Compound & System & Theory & Remark & Result \\
\hline
reaction IrCp(CO)2* → Ir(CO)2* + (Cp)* on Ir(100) & - & harmonic transition-state theory on r2SCAN+rVV10//rev-vdW-DF2 & the same calculation in rev-vdW-DF2 missed its lab check on barriers; it probably has a faster way to split & log10(k$_{rev}$/s⁻¹) at 300 °C, per site at unit coverages -0.6; log₁₀ of the surface reaction probability per collision from the gas phase at 300 °C 0.0 \\
Mo(C$_6$H$_6$)$_2$* → Mo(C$_6$H$_6$)* + C$_6$H$_6$* on Mo(110) precovered with 11.4 O atoms/nm² & periodic surface cell of 1.75 square nanometres & harmonic transition-state theory on r2SCAN+rVV10//rev-vdW-DF2 & the same calculation in rev-vdW-DF2 missed its lab check on clean surfaces' barriers; the layer rearranges into a higher form than its reference, and a lower one may exist; the layer has a lower arrangement that the search missed; the path may rise further; only an estimate, as no saddle converged & log10(k$_{rev}$/s⁻¹) at 300 °C, per site at unit coverages -2.5 \\
reaction Rh(cyclo[CH2CH2CHCHCH2CHCHCH])(EtCp)* → Rh(EtCp)* + cyclo[CH2CH2CHCHCH2CHCHCH]* on Rh(100) & - & harmonic transition-state theory on RPBE//rev-vdW-DF2 & close to its periodic image, so may depend on the cell's size; the barrier may be far too high, as the path may not begin at the reactant's lowest pose; the path may not begin at the reactant's pose; DFT didn't follow the whole path; the saddle is mainly another motion than the bond's breaking & log10(k$_{rev}$/s⁻¹) at 300 °C, per site at unit coverages -6.2 \\
SiH$_3$Cl* dissociation to SiH$_3$* and Cl* on the Ni/Si-terminated NiSi(111) surface at a preadsorbed CH$_2$CHCH$_2$ coverage of 1.7 nm⁻² & periodic surface cell of 1.16 square nanometres & harmonic transition-state theory on RPBE//rev-vdW-DF2 & - & log10(k$_{rev}$/s⁻¹) at 300 °C, per site at unit coverages -2.6; decadic logarithm of the reactive sticking coefficient at 300 °C in the absence of blocking by the layer -8.7 \\
HCHO* dissociation to CH$_2$* + O* on C$_2$H$_5$/Ru(0001) with 5.9 C$_2$H$_5$ species/nm² & periodic surface cell of 1.02 square nanometres & harmonic transition-state theory on RPBE//rev-vdW-DF2 & the layer rearranges into a higher form than its reference, and a lower one may exist & log10(k$_{rev}$/s⁻¹) at 300 °C, per site at unit coverages -4.1 \\
reaction CoCp(CO)2* + O* → Co(cyclo[CCHCHCHCH])(CO)2* + OH* on Co(0001) & - & harmonic transition-state theory on optB88-vdW//rev-vdW-DF2 & the same calculation in rev-vdW-DF2 missed its lab check on barriers; a ligand is bound by another atom than usual; an adsorbate's ring lies on the surface, and has nearly left its metal & log10(k$_{rev}$/s⁻¹) at 300 °C, per site at unit coverages 4.2 \\
dissociation of SiClF$_3$* into SiF$_3$* and Cl* on the Si-terminated HfSi(210) surface (lattice parameters b < c < a) & - & harmonic transition-state theory on RPBE//rev-vdW-DF2 & - & log10(k$_{rev}$/s⁻¹) at 300 °C, per site at unit coverages -1.0; log₁₀ of the surface reaction probability per collision from the gas phase at 300 °C -8.5 \\
reaction Pt(MeCp)(CH3)3* → Pt(MeCp)(CH3)2* + CH3* on Pt(111) & - & harmonic transition-state theory on optB88-vdW//rev-vdW-DF2 & the same calculation in rev-vdW-DF2 missed its lab check on barriers; an adsorbate's ring lies on the surface, and has nearly left its metal; only an estimate, as no saddle converged & log10(k$_{rev}$/s⁻¹) at 300 °C, per site at unit coverages -9.9 \\